Nb2S3Se, sheet, on the lattice of Mo2S3Se
functional: GGA-PBEsol
remark: doubtful
E_vac − E_F: 5.89 eV

NbSSe, sheet
functional: GGA-PBE
remark: doubtful
E_vac − E_F: 5.63 eV

Bi1 Br1 In1 P1, 2D sheet
functional: GGA-PBEsol
E_vac − E_F: 4.81 eV

Ge2MoCrS6, sheet
functional: GGA-PBEsol
remark: not the ground state
E_vac − E_F: 5.14 eV

Ba1 C1 S1 Si1, 2D sheet
functional: GGA-PBEsol
remark: doubtful
E_vac − E_F: 5.09 eV

Ge1 Sc2 Se1 Te3, 2D sheet
functional: rVV10
remark: doubtful
E_vac − E_F: 4.92 eV

Pt1 Se3 Te1 Zr1, 2D sheet
functional: LDA
remark: doubtful
E_vac − E_F: 4.74 eV

Fe2 S1 Te1, 2D sheet
functional: revPBE
remark: doubtful: a missing or small moment may come from starting with too little spin, or none
E_vac − E_F: 4.19 eV

carbon (C), 2D sheet, +1% uniaxial strain in its plane, at right angles to a shortest lattice vector
functional: HSE06
remark: doubtful
E_vac − E_F: 4.31 eV

S2 Se2 Sn1 Ti1, 2D sheet, on the lattice of HfSnS2Se2
functional: BLYP
E_vac − E_F: 5.89 eV

VHfS2Se2, sheet, +1.5% biaxial strain in its plane
functional: LDA
E_vac − E_F: 5.87 eV

Se4 Sn1 V1, 2D sheet, on the lattice of TaSnSe4
functional: GGA-PBE
E_vac − E_F: 5.51 eV

Mo1 Se4 Sn1, 2D sheet
functional: GGA-PBE
E_vac − E_F: 5.30 eV

NbWS2Se2, sheet
functional: GGA-PBEsol
remark: doubtful
E_vac − E_F: 5.79 eV

tantalum disulfide (TaS2), 2D sheet
functional: GGA-PBE
E_vac − E_F: 5.92 eV

Cd2 Cl1 P1, 2D sheet
functional: GGA-PBEsol
remark: doubtful
E_vac − E_F: 4.69 eV

Cl2 P2 Ti1 Zr1, 2D sheet, +0.5% biaxial strain in its plane
functional: LDA
remark: doubtful
E_vac − E_F: 5.81 eV

FeSe, sheet, -1% uniaxial strain along a shortest lattice vector
functional: LDA
remark: doubtful
E_vac − E_F: 4.57 eV

Nb2Se2STe, sheet, +1% uniaxial strain in its plane, at right angles to a shortest lattice vector
functional: GGA-PBEsol
remark: doubtful
E_vac − E_F: 5.31 eV

Hf1 Se2 Te2 Zr1, 2D sheet, +1.5% biaxial strain in its plane
functional: GGA-PBEsol
E_vac − E_F: 4.88 eV

Hf1 Se4 Ti1, 2D sheet
functional: GGA-PBEsol
E_vac − E_F: 5.31 eV

TaMoS2Se2, sheet
functional: GGA-PBE
E_vac − E_F: 5.06 eV

Re2S3Se, sheet
functional: GGA-PBEsol
remark: doubtful
E_vac − E_F: 4.33 eV

ReMoO6, sheet
functional: GGA-PBE
remark: doubtful
E_vac − E_F: 5.90 eV